1. orthorhombic AlIr2MgLa2 [Ibam, no. 72]: r2SCAN 5d-projected local density of states at the Fermi level per eV per lanthanum atom 0.78, 4f-projected local density of states at the Fermi level per eV per lanthanum atom 0.089, 5d-projected local density of states at the Fermi level per eV per iridium atom 0.31, 3p-projected local density of states at the Fermi level per eV per aluminum atom 0.42
2. Mg3Ge6P8 [P4332]: r2SCAN Ge–P nearest-neighbor distance 2.30 angstrom, Mg–P nearest-neighbor distance 2.53 angstrom
3. Y4AuC2 [Cmcm]: r2SCAN largest sphere-integrated spin magnetic moment 0.11 μB
4. rhombohedral Bi2MgTiO6 (bismuth magnesium titanate) [R3, no. 146]: r2SCAN electron band mass 1.30 mₑ
5. Dion–Jacobson Nb3Sr2RbO10: r2SCAN average Bader volume of Rb 28.3 Å^3, average Bader volume of Sr 15.8 Å^3, average Bader volume of Nb 9.2 Å^3, average Bader volume of O 14.8 Å^3
6. Ca2Cu4GeSi [P-3m1]: r2SCAN density of electronic states at εF 0.30 per eV per atom
7. YSc3(BO3)4 [R32]: HSE06 computed band-gap energy 6.6 eV
8. orthorhombic NbTi2Si6 [C222, no. 21]: r2SCAN bulk resistivity times mean free path along the axis where the product is largest 22.5 ×10⁻¹⁶ Ω m²